{"compound": "CaAcOs₂N₄", "space_group": "I4/mmm, no. 139", "method": "r2SCAN meta-GGA", "Os–N nearest-neighbor distance [Å]": 1.94, "Ac–N nearest-neighbor distance [Å]": 2.73, "Ca–N nearest-neighbor distance [Å]": 2.73}
{"compound": "YPt₄Ga₆", "space_group": "P6̄m2, no. 187", "method": "r2SCAN meta-GGA", "Pt–Ga nearest-neighbor distance [Å]": 2.53, "Y–Ga nearest-neighbor distance [Å]": 3.17}
{"compound": "BiPd6O8", "space_group": "Fm-3m", "method": "r2SCAN meta-GGA", "Pd–O nearest-neighbor distance [Å]": 2.01, "Bi–O nearest-neighbor distance [Å]": 2.39}
{"compound": "RbAcTiS₄", "space_group": "P2₁/m, no. 11", "method": "r2SCAN+rVV10", "Ti–S nearest-neighbor distance [Å]": 2.24, "Ac–S nearest-neighbor distance [Å]": 2.99, "Rb–S nearest-neighbor distance [Å]": 3.38}
{"compound": "NbV2W", "space_group": "P4/mmm", "method": "r2SCAN meta-GGA", "V–W nearest-neighbor distance [Å]": 2.66, "Nb–V nearest-neighbor distance [Å]": 2.73}
{"compound": "Y2AgAu", "space_group": "P4/mmm", "method": "r2SCAN meta-GGA", "Y–Au nearest-neighbor distance [Å]": 3.10, "Y–Ag nearest-neighbor distance [Å]": 3.14}
{"compound": "Sr₂Ti₂SbAsOF₂", "space_group": "I4mm, no. 107", "method": "r2SCAN meta-GGA", "Ti–O nearest-neighbor distance [Å]": 2.04, "Sr–F nearest-neighbor distance [Å]": 2.46, "Ti–As nearest-neighbor distance [Å]": 2.70, "Ti–Sb nearest-neighbor distance [Å]": 2.88}
{"compound": "CuTi₂O₅", "space_group": "C2/c, no. 15", "method": "r2SCAN+U", "Ti–O nearest-neighbor distance [Å]": 1.80, "Cu–O nearest-neighbor distance [Å]": 1.99}